First-principles data

When a vacancy–O defect pair (V_Ga–O_N) in Ga1 N1 (spin state with total moment 1 μB for defect charge +1 and 2 μB for defect charge 0) is calculated with HISS (remark: the spin is unsure; may be a broken-symmetry spin state; such values missed their lab check), the E_rel (q = +1, from the q = 0 geometry) is 0.73 eV, the HR factor, q = +1, starting at the q = 0 geometry is 18, the effective vibrational quantum ħΩ at charge +1 along the generalized coordinate Q between charge states +1 and 0 is 37 meV, the E_rel (q = 0, from the q = +1 geometry) is 0.72 eV, the HR factor, q = 0, starting at the q = +1 geometry is 17 and the effective vibrational quantum ħΩ at charge 0 along the generalized coordinate Q between charge states +1 and 0 is 38 meV. We ran r2SCAN+rVV10 on the band of the antisymmetric C-H stretch of CH2 bonded to C and Ru (2 modes per cell) at the reacting site after the step O-H* + Ru(EtCp)(dmpd) → O-Ru(dmpd)* + EtCpH (dmpd = 2,4-dimethylpentadienyl) on (101)-oriented alpha-cristobalite SiO2 with 4.9 Q3 Si-OH surface sites per nm² (1.6 nm² surface cell) (remark: not checked against measurements; the product may have lower forms) and found that its out-of-plane IR intensity per cell is 3.2 km/mol. When Ga incorporated on the Mg sublattice (Ga_Mg) in ordered Mg0.75Cd0.25Te (P-43m, No. 215) (alloy with an ordered atomic arrangement) is calculated with DFT-HSE06 (remark: spin-orbit coupling matters here, and is left out; a charge may not be stable; the host's gap may be too narrow; this method missed its lab check), the donor level (0/+) above E_v is 2.14 eV, the donor level (0/+) below E_c is 0.62 eV, the acceptor level (-/0) above E_v is 2.17 eV and the acceptor level (-/0) below E_c is 0.59 eV. We ran DFT-r2SCAN on an O atom (bonded to 2 Ga and 1 Zn; to 2 Ga and 2 Zn without the defect; 3.39 Å from the defect) at two interstitial H from a split H2 (charge 0; as one H on metal and a hydroxyl; the metals nearest to either H are Zn at 1.6 Å, Ga at 2.5 Å, Zn at 2.5 Å, Ga at 3.2 Å and In at 3.7 Å) in low-density a-InGaZnO4 model with ρ = 4.75 g·cm⁻³ (remark: not checked against measurements; a learned potential made the glass; with the core hole its sign may differ) and found that its initial-state O 1s core-level shift (CLS) from the mean O binding energy in the defect-free film is 0.15 eV and its ΔE_B(O 1s, initial state) with respect to the same site in the defect-free cell is 0.24 eV.